one B atom on free-standing monolayer 1H-MoS2 with two S vacancies, one in each face and as close as they can be, at the transition state for passing through by rev-vdW-DF2 on r2SCAN+rVV10 geometries (remark: bonds of the sheet break open) => total m_spin 1 μB
Si dangling bond (backed by two Si and one Ge) with added OH near the interface of SiO2 on Si0.5Ge0.5(001) strained to Si, 0.8 angstroms inside the Si0.5Ge0.5 from interface 2 by HSE06 (remark: one site in one model; its depth differs with its charge) => net spin moment, q = 0 0.00 μB
Ga dangling bond (backed by three N) with added SH near the interface of Al2SiO5 on GaN(0001), in the GaN, 0.8 Å away from interface 1 with Al2SiO5, gallium face (0001) by HSE06 (remark: one site in one model; the passivant also bonds to other atoms; its depth differs with its charge) => net spin moment, q = +2 0.00 μB
C interstitial near the SiO2/4H-SiC(1-100) interface, 0.9 Å into the 4H-SiC from interface 1, bonded to 3 C at charge +2, bonded to 3 C + 1 Si at charge -2 by HSE06 (remark: one site in one model; the defect moves or rebonds away from this site) => net spin moment, q = +1 1 μB, C–C bond length, the shortest bond of the C atom, in charge state +1 1.473 Å, IAO charge on the carbon atom (q = +1) 0.19 e, largest Hirshfeld-projected spin on any one atom, an Si atom, charge state +1 0.54 μB